DFT results

## Rh2In2Sn (P-3m1, #164)
HISS+SOC results
DOS within ~0.2 eV of E_F: 0.324 states/eV per atom

## Fe4CoAl (P4/mmm, #123)
DFT (r2SCAN) results
magnetic moment: 2.0 μB per atom

## Y2Pt2Sn(1 0 0) slab (P4/mbm, #127), 3.8 Å film
hybrid DFT (HSE06) results
remark: doubtful
DOS within ~0.2 eV of E_F: 0.368 states/eV per atom

## ordered Sn0.1875Ge0.0625Si0.75 (Cm, #8), neutral Sn on the Si site (site 11 of 12), 32-atom cell, from the pure elements
PET-OMat-S (machine-learned potential) results
defect formation enthalpy ΔH_f: 0.1 eV

## ordered In0.5Ga0.5S (Cm, #8)
HSE06+D3 results
average volume per atom: 24 A^3/atom

## TaNbMo2 (P4/mmm)
DFT-LDA results
calculated bandgap: 0.0 eV

## TiPt2Se3Te3 (P3m1, #156), P substituting for Te (site 1 of 3), 1 in 12
BEEF-vdW results
DOS within ~0.4 eV of E_F: 0.473 states/eV per atom
spin polarization near E_F: 27.77 %
total magnetic moment per cell: 1.426 μB
largest atomic spin magnetic moment: 0.386 μB

## YCuO3(1 0 0) slab (Pnma, #62), 9.3 Å film
hybrid DFT (HSE06) results
ionisation energy: 6.8 eV

## wolframite-type ScTaO4
PBE0 results
calculated widest gap in the density of states around E_F: 6.603 eV
calculated E_gap (HOMO-LUMO): 6.603 eV

## orthorhombic Ba2SiO4 (Pnma), Sr substituting for Ba (7-fold site), 1 in 8
DFT (r2SCAN) results
lattice constant a: 7.480 Å
unit cell dimension b: 5.781 Å
cell parameter along the c axis: 10.16 Å
mean dopant–neighbour distance over the 7 closest atoms: 2.644 Å
atomic volume change ΔΩ/Ω_0: -1.831 %

## K3WS4(0 0 1) slab (I-43m, #217), 7.6 Å film
DFT (r2SCAN) results
remark: doubtful
DOS within ~0.2 eV of E_F: 0.732 states/eV per atom

## CrMn2C (Cmcm, #63), neutral C vacancy, 24-atom cell
DFT (PBEsol) results
DOS within ~0.4 eV of E_F: 0.991 states/eV per atom

## Cs2NH5 (Cm), (010) surface, 10.9 Å film
sX-LDA results
CBM depth below vacuum: 0.8 eV

## Ba2YS3, (10-10) film, about 14 Å thick (on the ordered crystal's own axes), with Ca for the outermost Ba
HSE12s+SOC results
calculated bandgap: 0.0 eV

## TiNbCSn (P-3m1, #164), neutral C vacancy (next to 6 Nb), 32-atom cell
GAM results
DOS within ~0.4 eV of E_F: 0.505 states/eV per atom

## TiZr4In (P2/m, #10)
r2SCAN+SOC results
DOS within ~0.4 eV of E_F: 1.195 states/eV per atom

## FeNi6 (R-3, #148)
DFT (r2SCAN) results
magnetic moment: 1.0 μB per atom

## Au2Ag3Zn6(1 0 0) slab (C2/m, #12), 12.5 Å film
DFT-LDA results
DOS within ~0.2 eV of E_F: 0.294 states/eV per atom

## In3Ga2As3Sb2(1 0 0) slab (Imm2, #44), 8.6 Å film
DFT (PBEsol) results
ionisation energy: 4.6 eV

## CdZn2Se3 (P21/m, #11), two-dimensional crystal, 2 layers
optPBE-vdW results
ionisation energy: 6.1 eV

## Y2SnN (R-3m, #166)
DFT (r2SCAN) results
lattice constant a: 3.550 Å
cell parameter along the c axis: 22.83 Å

## SrPt2InSb (P21/m), (010) surface, 9.0 Å film
DFT (PBEsol) results
remark: doubtful: the cells may differ in a second way, such as a distortion that only some of them made, so their differences needn't come from the stated change
work function Φ: 3.8 eV

## orthorhombic perovskite CaRuO3(0 0 1) slab, 10.6 Å film
HSEsol results
remark: doubtful: the result may have an error that comes from the set-up or the analysis
largest atomic spin magnetic moment: 1.302 μB

## chalcopyrite In0.5Ga0.5Sb, Si substituting for In, 1 in 8
DFT (r2SCAN) results
lattice constant a: 6.358 Å
cell parameter along the c axis: 12.51 Å
mean dopant–neighbour distance over the 4 closest atoms: 2.669 Å
atomic volume change ΔΩ/Ω_0: -0.792 %